Relaxed structures from a DFT study of the reaction HCOOH* → HCOO* + H* on Ru(10-15) precovered with 5.9 C2H5 per nm²

They can include metastable forms and reference structures, such as a clean host or a free molecule. Learned potentials proposed many of the starting structures, and made any amorphous part.

A slab (C16H40Ru80), relaxed in rev-vdW-DF2 with the first 40 atoms held:
136
Lattice="12.5651 0 0 -1.1695 10.7792 0 0 0 25" pbc="T T F"
Ru 6.883 0.747 6
Ru 6.591 3.442 6
Ru 6.299 6.136 6
Ru 6.006 8.831 6
Ru 0.308 0.034 6.134
Ru 0.016 2.728 6.134
Ru -0.276 5.423 6.134
Ru -0.569 8.118 6.134
Ru 4.544 1.856 6.803
Ru 4.252 4.551 6.803
Ru 3.96 7.246 6.803
Ru 3.667 9.941 6.803
Ru 10.535 1.143 6.937
Ru 10.242 3.838 6.937
Ru 9.95 6.533 6.937
Ru 9.657 9.227 6.937
Ru 2.498 0.271 7.607
Ru 2.205 2.966 7.607
Ru 1.913 5.661 7.607
Ru 1.621 8.355 7.607
Ru 8.196 2.252 7.741
Ru 7.903 4.947 7.741
Ru 7.611 7.642 7.741
Ru 7.318 10.337 7.741
Ru 0.159 1.381 8.411
Ru -0.134 4.075 8.411
Ru -0.426 6.77 8.411
Ru -0.718 9.465 8.411
Ru 6.149 0.667 8.544
Ru 5.857 3.362 8.544
Ru 5.564 6.057 8.544
Ru 5.272 8.752 8.544
Ru 10.385 2.49 9.214
Ru 10.092 5.185 9.214
Ru 9.8 7.88 9.214
Ru 9.508 10.574 9.214
Ru 3.81 1.777 9.348
Ru 3.518 4.471 9.348
Ru 3.225 7.166 9.348
Ru 2.933 9.861 9.348
Ru 8.351 0.9 10.004
Ru 8.047 3.602 10.011
Ru 7.761 6.289 10.005
Ru 7.456 8.999 10.016
Ru 1.773 0.2 10.117
Ru 1.469 2.876 10.115
Ru 1.19 5.6 10.124
Ru 0.887 8.271 10.105
Ru 6.002 2.025 10.776
Ru 5.691 4.685 10.81
Ru 5.4 7.413 10.786
Ru 5.106 10.102 10.767
Ru 11.97 1.317 10.905
Ru 11.664 3.993 10.949
Ru 11.11 9.391 10.937
Ru 11.412 6.679 10.956
Ru 3.607 3.106 11.598
Ru 3.358 5.794 11.641
Ru 3.053 8.491 11.621
Ru 3.943 0.433 11.669
Ru 9.63 2.398 11.69
Ru 9.341 5.075 11.708
Ru 9.039 7.813 11.717
Ru 8.767 10.506 11.712
Ru 1.537 1.503 12.337
Ru 1.29 4.198 12.303
Ru 0.724 9.628 12.302
Ru 6.953 6.206 12.447
Ru 0.968 6.875 12.431
Ru 7.589 0.831 12.464
Ru 7.265 3.527 12.469
Ru 6.723 8.839 12.474
Ru 11.88 2.656 13.124
Ru 11.319 8.114 13.108
Ru 11.055 10.684 13.135
Ru 11.592 5.269 13.178
Ru 5.349 1.858 13.319
Ru 5.045 4.61 13.345
Ru 4.683 7.296 13.3
Ru 4.386 10.015 13.3
H 9.117 7.881 13.754
C 7.976 7.879 13.949
H 7.829 6.774 14.187
H 7.873 0.803 14.295
H 10.523 2.799 14.488
C 6.738 0.833 14.639
H 9.704 4.289 14.624
C 0.722 6.395 14.552
H 3.145 7.655 14.559
H 2.467 9.216 14.576
H 2.46 1.779 14.667
H 3.817 3.828 14.694
C 10.746 3.924 14.708
C 3.446 8.729 14.775
H 5.393 10.473 14.824
C 4.36 2.854 14.937
H 1.594 4.41 14.872
H -0.334 6.099 14.883
H 5.592 6.911 14.975
H 0.791 7.405 14.996
H 11.061 8.508 15.035
C 11.117 9.662 15.001
H 2.724 5.755 15.082
C 5.448 5.777 15.12
H 8.043 9.695 15.153
C 1.687 5.445 15.253
C 7.806 8.629 15.281
C 3.235 1.944 15.438
H 7.584 5.263 15.41
H 10.132 9.938 15.416
H 0.665 9.825 15.545
H 6.769 8.565 15.64
H 3.614 0.951 15.728
H 5.047 3.076 15.764
H 4.545 5.698 15.75
H 7.315 2.394 16.032
C 6.649 5.357 15.981
C -0.325 10.079 15.951
H 0.83 0.387 16.114
C 6.935 1.363 16.067
C 11.26 3.999 16.146
H 8.464 8.216 16.067
H -0.275 3.625 16.238
C 3.837 8.872 16.244
H 2.734 2.385 16.323
H 1.508 5.41 16.345
H 6.449 4.375 16.434
H 11.246 5.035 16.521
H 4.843 8.484 16.465
H 7.662 0.75 16.628
H 5.989 1.36 16.627
H 3.814 9.926 16.559
H 10.63 3.397 16.825
H 6.82 6.065 16.813
H 3.129 8.325 16.894
H -0.422 9.59 16.939
